monoclinic AlGa2In3Se6 in Cm | PBEsol+D3(BJ) (remark: doubtful: it relaxed to a cell whose proportions differ from the given one's by over 8%) | m_h* (harmonic average over directions) 0.281 m₀
orthorhombic MgO4Sn3 in Amm2 | LDA | m_h* (harmonic average over directions) 0.769 m₀
monoclinic AlGa3In2N6 in Cm | PBE | m_h* (harmonic average over directions) 0.354 m₀ | enthalpy of mixing ΔH_mix from the Cm end members InGa2N3 and InAl2N3 0.121 meV per atom
tetragonal GeHfN8Si4 in I-4 | PBE (remark: doubtful) | m_h* (harmonic average over directions) 2.253 m₀
monoclinic HfSSe in C2/m, 2D sheet, 1 ML | PBE+D3(BJ) | m_h* (harmonic average over directions) 0.208 m₀
1T-HfS2 in P-3m1, 2D sheet, 3-layer | PBE+D3(BJ) | m_h* (harmonic average over directions) 0.264 m₀
CdZnAl3GaO8 in P-1 | PBE | m_h* (harmonic average over directions) 1.308 m₀ | enthalpy of mixing ΔH_mix from the C2/m end members CdZnGa4O8 and CdZnAl4O8 9.377 meV per atom
monoclinic O3Sn2Zn in C2/m | LDA | m_h* (harmonic average over directions) 0.828 m₀